Calculated properties

Within r²SCAN+rVV10//rev-vdW-DF2, CH₃ on Ni-terminated δ-Ni₂Si(100) (b < a < c setting) with 13.4 Si nm⁻² preadsorbed (1.05 nm² cell) (remark: the same calculation in rev-vdW-DF2 missed its lab check on clean surfaces; the surface itself rearranges) is found to have an adsorption energy E_ads (negative = bound) of -3.17 eV and a coverage-induced change in adsorption energy from the clean surface (positive if weaker) of -1.02 eV.

The band of the symmetric Si-Cl stretch of Cl bonded to Si (mixed with the skeletal bend at Si bonded to two Cl, O and Si; Si-Si stretch of Si bonded to three Cl and Si; the 3rd highest in wavenumber of 3 such; one mode per cell) at the reacting site after the step O-H* + Si2Cl6 → O-Si(SiCl3)Cl2* + HCl (SiCl3 = trichlorosilyl) on amorphous InGaZnO₄ slab bearing 6.9 OH per square nanometer of surface (1.2 nm² cell) was studied in DFT (PBEsol) (remark: not checked against measurements; one small patch, and a learned potential made the glass; the product may have lower forms), where its IR intensity per cell with the field normal to the surface equals 3.9 km/mol.

an isolated Pb adatom on Pt(111) was studied in RPBE (remark: the same calculation in r2SCAN+rVV10 missed its lab check on barriers), where its activation energy for adatom hopping along the easiest direction equals 0.118 eV.

Within harmonic transition-state theory on r²SCAN+rVV10//rev-vdW-DF2, the dissociation of adsorbed Al(CH3)2Cp into adsorbed Al(CH3)Cp and adsorbed CH₃ on Al/Ru-terminated RuAl(110) (remark: the same calculation in rev-vdW-DF2 missed its lab check on barriers; an adsorbate's ring lies on the surface, and has nearly left its metal; no saddle was found on the path; the slab's lower magnetic state isn't used) is found to have a lg(k_fwd/s⁻¹) at 200 °C of 12.5, a lg(k_fwd/s⁻¹) at 300 °C of 12.8, a lg(k_fwd/s⁻¹) at 400 °C of 13.1 and a log10 of the backward rate constant in site⁻¹ s⁻¹ at 300 °C and unit coverages of 12.0.

A Zn atom (bonded to 4 O at 1.93 to 2.08 Å) in In-Zn-O in the amorphous phase (In:Zn at. ratio 1:1) (defect-free, quenched sample 6) was studied in LAK on r²SCAN geometries (remark: such values missed their lab check; a learned potential made the glass), where its ⁶⁷Zn quadrupolar coupling constant C_Q equals -20.5 MHz.

heavily Sn-doped Si₃Ge (P-4m2) with 1.04% substitution on the Si sublattice (3.8×10²⁰ cm⁻³) (ordered alloy, periodic array of neutral dopants, site beside 2 Si and 2 Ge, at the undoped r2SCAN lattice, site symmetry mm2, no spin-orbit coupling) was studied in r2SCAN meta-GGA (remark: not checked against measurements; another form is close in energy, and other methods may prefer it), where its cell volume times rms matrix element of the dopant potential between conduction states separated by 0.57 Å⁻¹ and lying 0.21 eV from the band edge equals 19 eV Å³.

Within r²SCAN+rVV10//rev-vdW-DF2, the reaction RuCp2* → Ru(cyclo[CCHCHCHCH])(Cp)* + H* on Ru(10-15) precovered with 8.9 CO per nm² (1.69 nm² cell) (remark: the same calculation in rev-vdW-DF2 missed its lab check on clean surfaces' barriers; it binds differently on the clean surface) is found to have a coverage-induced shift of the transition-state energy from its clean-surface value, both relative to the gas phase of 2.42 eV.

Within CCSD(T)//ωB97X-D3(BJ), gaseous GaCl(NEt2) (name: chloro(diethylamido)gallium) (remark: not checked against measurements; the ion is at best metastable) is found to have an adiabatic ionization energy of 6.72 eV.

The reaction Hf* + 4 F* + 4 C2H6(g) → Hf vacancy + Hf(C2H5)4(g) + 4 HF(g) at a top Hf atom (originally bonded to 6 F; already out on the surface, 6.3 Å from its lattice site) on fluorinated m-HfO₂(-111) with 18.3 F/nm² (in a rebuilt form of the surface, 1.31 nm² cell) was studied in ωB97M-V//r²SCAN+rVV10 (remark: r2SCAN+rVV10 missed its lab check on which materials etch; the surface has many rebuilt forms, and lower ones may exist; the surface is metastable, as it has a lower form), where its net reaction energy per atom removed equals 12.54 eV.

Within ωB97M-V/SMD//B3LYP-D4 with no outer waters, aqueous [Mn(H2PO4)2(H2O)4] (octahedral, sextet, ligand bound by 2 phosphoryl O, protonated at phosphoryl O ×4; ligand, in any protonation state: phosphate) is found to have a lowest Mn–O(P) Wiberg bond order of 0.17, a highest Wiberg bond order from Mn to the ligand's phosphoryl O of 0.19, a lowest Mn–OH2 Wiberg bond index of 0.14 and a largest Mn–O(water) Wiberg bond index of 0.15.

Within DFT (PBEsol), the band of the bend of OH bonded to Si (mixed with the Si-O stretch of OH bonded to Si; motion of the slab's own bonds; the lower in wavenumber of 2 such; one mode per cell) at the reacting site before the step O-SiMe3* + Si2Cl6 → O-Si(SiCl3)Cl2* + SiMe3Cl (earlier: SiMe3(NMe2) binds at O-H and loses NMe2 as HNMe2; SiCl3 = trichlorosilyl) on α-cristobalite SiO₂(101) with a single-silanol density of 4.9 nm⁻² (1.6 nm² cell) (remark: not checked against measurements; rough, from few k-points) is found to have an in-plane infrared intensity I_x + I_y per cell of 72 km/mol.

Within PBEsol ΔSCF on r²SCAN+rVV10 geometries, a surface Co atom (bonded to 9 Co, and to C of the adsorbate; level with the adsorbate-free surface's top heavy atom; one of 3 alike) beside the adsorbed product of the step AlMe3 → AlMe2* + Me* on pristine cobalt (0001) substrate (coverage 1.19 per nm²) (remark: its lab check passed, but had no case like this; the product may have lower forms; about the mean of a spin-split line) is found to have a Co 2p3/2 chemical shift referenced to the substrate's own Co 2p3/2 line of -0.16 eV.

Within LAK on r²SCAN geometries, an O atom (bonded to 2 Ga and 1 Zn at 1.83 to 2.02 Å) in Ga-Zn-O in the amorphous phase (Ga:Zn at. ratio 2:1) (defect-free, quenched sample 7) (remark: such values missed their lab check; a learned potential made the glass) is found to have a ¹⁷O C_Q of 4.69 MHz.

Within PBEsol ΔSCF on r²SCAN+rVV10 geometries, a C atom (in CH3Cd; bonded to 3 H and Cd) of reacted CdMe2 (split into CH3Cd (on Cu) and CH3 (on Cu)) on pristine copper (111) substrate (coverage 1.14 per nm²) (remark: its lab check passed, but had no case like this; other products may be lower; the hole is probably overscreened in this small cell; a charge-transfer final state, so the main line may lie higher) is found to have a C 1s binding energy (referenced to the Fermi level, calibrated to one measured line) of 283.23 eV.

A freestanding [10-10]-oriented nanowire, 1.03 nm in diameter, of Pd-Al compound Pd₂Al₃ [No. 164] (38 atoms per repeat, as Al22Pd16) was studied in PBEsol on rescaled r²SCAN geometries, where its density of states at the Fermi level equals 0.323 states/(eV atom).

Within PBE0-D3(BJ)//ωB97X-D3(BJ), a ligand-exchange intermediate for NiCl₂(g) + Al(C₂H₅)₃(g) → Ni(C₂H₅)Cl(g) + Al(C₂H₅)₂Cl(g) (triplet, with both the old and the new bonds) (remark: not checked against measurements) is found to have a H(298 K) − ΣH(free reactants, 298 K) of -161.7 kJ mol⁻¹.

Within rev-vdW-DF2, CH2OH adsorbed on Ir(111) precovered with 1.9 hfac per nm² (1.61 nm² cell, hfac: hexafluoroacetylacetonate) is found to have a nearest surface Ir distance from adsorbate C of 2.09 angstrom, a nearest surface Ir distance from adsorbate O of 2.21 angstrom, an intra-adsorbate C–H bond length of 1.09 angstrom, an intra-adsorbate C–O bond length of 1.47 angstrom and an intra-adsorbate O–H bond length of 1.00 angstrom.

Within ωB97M-V/SMD//B3LYP-D4, the aqueous cleavage of the Ta-O bond of TaO(OH)2-OTaO(OH)2 (a cluster model of Ta2O5) by F⁻ (6 further explicit waters, etchant at 1 mol/L, a path on which the metal first binds the new group) (remark: this method missed its lab check; includes the metal's uptake of water; the metal may hold too few waters; forms with a further bridge, which can be much lower, were left out) is found to have an electronic energy of the product complex relative to the isolated reactants of -171.4 kJ mol⁻¹.

A Ga atom (bonded to 5 O; to 4 O without the defect; 3.76 Å from the defect) at an O vacancy with two H 4.0 and 5.8 Å away (charge +2; as one H on metal and a hydroxyl; the missing O was bonded to 3 Ga; the metals nearest to the vacant site are Ga at 2.1 Å, Ga at 2.2 Å, Ga at 2.6 Å, Ga at 2.8 Å and Ga at 3.0 Å) in amorphous In-Ga oxide (In:Ga = 1:5) was studied in r2SCAN meta-GGA (remark: such values missed their lab check; a learned potential made the glass; includes a lasting rearrangement of the glass), where its NQCC C_Q for Ga-71 equals 15.9 MHz and its EFG asymmetry parameter η equals 0.83.

Within rev-vdW-DF2, adsorbed CH₃CH₂O on Me-amd-precovered (2.5 nm⁻²) Rh(111) (1.57 nm² cell, Me-amd: N,N'-dimethylacetamidinate) is found to have a nearest surface Rh distance from adsorbate O of 2.15 angstrom, a maximum C–H bond distance in the adsorbate of 1.11 angstrom, an intramolecular C–C bond length of the adsorbed species of 1.52 angstrom and an intra-adsorbate C–O bond length of 1.43 angstrom.

The reaction La-O + NH3 → La-NH2 + H-O of one molecule with one La-O bond in amorphous La2Hf2O7 (at one 2.43 Å bond picked for a low transition state, with the attacked La bonded to 5 O, and the leaving O to 1 Hf and 2 La at angles of 118° and 129° to the bond) was studied in r²SCAN+rVV10 (remark: this method missed its lab check on reaction energies; a learned potential made the glass; other bonds change too; the search is unsure in glasses with a metal; the attacked bond doesn't fully break), where its Δ_rG at 25 °C and gas partial pressures of 1 bar each equals 0.54 eV, its Δ_rG at 400 °C and gas partial pressures of 1 bar each equals 1.16 eV and its Δ_rG at 900 °C and gas partial pressures of 1 bar each equals 1.93 eV.

A selenium–zinc defect pair (Se_{Si}–Zn_{Si}) in diamond cubic Si [No. 227] (charge +1, spin 1/2, about Cs symmetry) was studied in DD-PBE0 on HSE06 geometries (remark: probably depends on the cell's size), where its total spin population on the Se atoms equals 0.01 electrons, its total spin population on the Si atoms equals 0.90 electrons and its total spin population on the Zn atoms equals 0.09 electrons.

Within a collision-limit estimate on PBE0-D3(BJ), the gas-phase reaction SnCpMe3 → SnMe3 + Cp (remark: not checked against measurements) is found to have an upper-limit estimate of log10(k_∞ / s⁻¹) at T = 300 °C of -2.0 and an upper-limit estimate of log10(k_∞ / s⁻¹) at T = 400 °C of 1.2.

Within BEEF-vdW on rev-vdW-DF2 geometries, an ordered monolayer of the thiol C8H18S (R-SH → RS* + H*, R = octyl, H* on a surface anion) on bare monoclinic ZrO2(001) (3.73 molecules per nm², 1 per cell) (remark: not checked against measurements; the surface may rebuild to a lower form) is found to have a monolayer formation energy per molecule from the uncoated substrate and the vapor (negative values favorable) of -1.31 eV.